Calculated properties

optB88-vdW//rev-vdW-DF2 predicts that the reaction CH2CCHCHCHCHCC* → CH2CCHCH* + CHCHCC* on Si-terminated PtSi(011) (axes b < a < c) (remark: the same calculation in rev-vdW-DF2 missed its lab check; a much lower path may exist) has an activation energy from the adsorbed reactant of 2.09 eV.
rev-vdW-DF2 gives *SiHCl$_{3}$ → *SiHCl$_{2}$ + *Cl over W(110) (remark: this method missed its lab check; it probably has a faster way to split; the saddle is mainly another motion than the bond's breaking) an activation energy from the adsorbed reactant of 0.06 eV and a TS energy vs. gas-phase reactant of -0.50 eV.
rev-vdW-DF2 predicts that the reaction RuCp(CO)2* → Ru(CO)2* + (Cp)* on Ru(10-15) (remark: this method missed its lab check) has an activation energy from the adsorbed reactant of 0.35 eV.
RPBE//rev-vdW-DF2 gives the reaction CHC* → CH* + C* on Al-terminated θ-CuAl$_{2}$(001) (remark: the surface itself rearranges) an activation energy from the adsorbed reactant of 0.93 eV.
RPBE//rev-vdW-DF2 gives *SiHF$_{2}$ → *SiHF + *F over Mo(321) an activation energy from the adsorbed reactant of 0.28 eV.
optB88-vdW//rev-vdW-DF2 predicts that the reaction SiN* → N* + Si* on Rh(111) (remark: the same calculation in rev-vdW-DF2 missed its lab check) has an activation energy from the adsorbed reactant of 0.31 eV.
rev-vdW-DF2 gives the reaction Ir(hfac)(CO)* → Ir(hfac)* + CO* on Ir(111) (hfac: hexafluoroacetylacetonate) (remark: this method missed its lab check) an activation energy from the adsorbed reactant of 0.44 eV.
optB88-vdW//rev-vdW-DF2 predicts that the reaction SiI3OC(CH3)(CHC(CH3)(O))* → acac* + SiI3* on Si-terminated CoSi2(111) (acac: acetylacetonate) (remark: the same calculation in rev-vdW-DF2 missed its lab check; a lower, chelated state may have been missed; only an estimate, as no saddle converged) has an activation energy from the adsorbed reactant of 0.70 eV.
RPBE//rev-vdW-DF2 gives *CCO → *C2 + *O over Cu(111) an activation energy from the adsorbed reactant of 3.50 eV.
r2SCAN+rVV10//rev-vdW-DF2 gives the surface step SiClF(ads) → SiCl(ads) + F(ads) on CsCl-structured RuSi(110) with mixed Ru/Si termination (remark: the same calculation in rev-vdW-DF2 missed its lab check) an activation energy from the adsorbed reactant of 0.86 eV.
r2SCAN+rVV10//rev-vdW-DF2 predicts that the dissociation step *CoH(PF$_{3}$)$_{4}$ → *CoH(PF$_{3}$)$_{3}$ + *PF$_{3}$ on the (110) facet of CoAl terminated by both Al and Co (remark: the same calculation in rev-vdW-DF2 missed its lab check; only an estimate, as no saddle converged; the slab's lower magnetic state isn't used; a reactant or product has no intact minimum; further bonds break past the saddle) has an activation energy from the adsorbed reactant of 1.14 eV and a TS energy vs. gas-phase reactant of 0.52 eV.
r2SCAN+rVV10//rev-vdW-DF2 predicts that the reaction SiIN(C(CH3)(NCH(CH3)2))(CH(CH3)2)* → SiN(C(CH3)(NCH(CH3)2))(CH(CH3)2)* + I* on Co/Si-terminated CoSi(100) (remark: the same calculation in rev-vdW-DF2 missed its lab check; the slab's lower magnetic state isn't used) has an activation energy from the adsorbed reactant of 0.17 eV.
rev-vdW-DF2 gives bond cleavage in Ta(NH$_{2}$)I$_{3}$* yielding Ta(NH$_{2}$)I$_{2}$* + I* on ε-TaN(10$\bar{1}$1) terminated by N atoms (remark: this method missed its lab check; further bonds break past the saddle) an activation energy from the adsorbed reactant of 0.03 eV.
r2SCAN+rVV10//rev-vdW-DF2 gives the elementary step Al(CH$_{3}$)ClF* + * → Al(CH$_{3}$)Cl* + F* on RuAl(100) with Al termination (remark: the same calculation in rev-vdW-DF2 missed its lab check) an activation energy from the adsorbed reactant of 1.21 eV and a TS energy vs. gas-phase reactant of -1.33 eV.
r2SCAN+rVV10//rev-vdW-DF2 gives the reaction CN* → C* + N* on Si-terminated C54-TiSi2(111) (remark: the same calculation in rev-vdW-DF2 missed its lab check; the surface itself rearranges) an activation energy from the adsorbed reactant of 1.07 eV.
r2SCAN+rVV10//rev-vdW-DF2 gives *MoOCl$_{3}$ → *MoCl$_{3}$ + *O on t-MoSi$_{2}$(112) (tetragonal phase, Si-terminated) (remark: the same calculation in rev-vdW-DF2 missed its lab check; the saddle has no imaginary mode on a rigid slab; it probably has a faster way to split) an activation energy from the adsorbed reactant of 0.70 eV and a TS energy vs. gas-phase reactant of -2.67 eV.
rev-vdW-DF2 gives cyclo[CH$_{2}$CH$_{2}$CH$_{2}$CHCHCH]* → chd* + H* on Co(0001) (chd: 1,3-cyclohexadiene) (remark: this method missed its lab check) an activation energy from the adsorbed reactant of 0.42 eV.
RPBE//rev-vdW-DF2 predicts that the reaction SiClI* → SiI* + Cl* on Si-terminated NbSi2(10-12) has an activation energy from the adsorbed reactant of 0.38 eV.
RPBE//rev-vdW-DF2 predicts that the dissociation of adsorbed CHCHN into adsorbed CCHN and H on the Al/Ni-terminated NiAl(110) surface has an activation energy from the adsorbed reactant of 1.10 eV.
rev-vdW-DF2 predicts that the dissociation step *SiI$_{3}$CH$_{2}$CHCH$_{2}$ → *CH$_{2}$CHCH$_{2}$ + *SiI$_{3}$ on the (111) facet of NiSi terminated by both Ni and Si (remark: this method missed its lab check) has an activation energy from the adsorbed reactant of 1.28 eV and a TS energy vs. gas-phase reactant of -0.65 eV.
rev-vdW-DF2 predicts that Al(acac)(CH$_{3}$)$_{2}$* → Al(CH$_{3}$)$_{2}$* + acac* on the Al/Sc-terminated Al$_{3}$Sc(111) surface (acac: acetylacetonate) (remark: this method missed its lab check; an earlier saddle may be higher) has an activation energy from the adsorbed reactant of 0.33 eV and a TS energy vs. gas-phase reactant of -1.18 eV.
RPBE//rev-vdW-DF2 gives MoN(CO)* → MoN* + CO* on the Mo/N-terminated β-Mo$_{2}$N(001) surface (remark: the saddle is mainly another motion than the bond's breaking; the top lies below the separated reactants or products) an activation energy from the adsorbed reactant of 0.24 eV.
RPBE//rev-vdW-DF2 predicts that the elementary step CH$_{3}$OH* → CH$_{3}$O* + H* on the Al-terminated (110) surface of γ-TiAl has an activation energy from the adsorbed reactant of 0.51 eV and a TS energy vs. gas-phase reactant of 0.22 eV.
rev-vdW-DF2 predicts that the reaction Al(N(CH3)2)F2* → AlF2* + N(CH3)2* on Al-terminated Al3Ti(110) (remark: this method missed its lab check) has an activation energy from the adsorbed reactant of 0.96 eV and a TS energy vs. gas-phase reactant of -1.54 eV.